Calculated properties

hybrid DFT (HSE06) run on PdSe2Tl2 [Pbam] finished: calculated bandgap = 0.2 eV
hybrid DFT (HSE06) run on Ag2O7V2 [C2/m] finished: calculated bandgap = 1.9 eV